Li$_{3}$CoNi$_{4}$O$_{8}$ (C2/m) was studied in PBE+U, where its cell volume per atom equals 8.7 A^3/atom.

zinc-blende InP (F-43m) was studied in PBEsol, where its harmonic mean of the directional hole effective masses equals 0.113 m₀. Experiment gives it a hole mass of 0.64 m_e (weighted average).